| compound | space group | system | method | remark | result |
|---|---|---|---|---|---|
| TiNi | P31m | uniaxially strained by +2% along [0001] | EAM (force field) | doubtful | energy relative to the unstrained cell 3.686 meV/atom; uniaxial stress, positive in tension 4.059 GPa |
| XeF2 | I4/mmm | P = 8 GPa | LDA | without LO-TO splitting | highest zone-center phonon 513 cm-1 |